At the DD-r²SCANH with spin-orbit coupling level, monoclinic indium aluminum telluride InAlTe3 (space group Cc) shows a theoretical E_g of 1.82 eV.

At the HSE level, monoclinic cesium persulfate (space group C2/m) shows a theoretical E_g of 6.33 eV.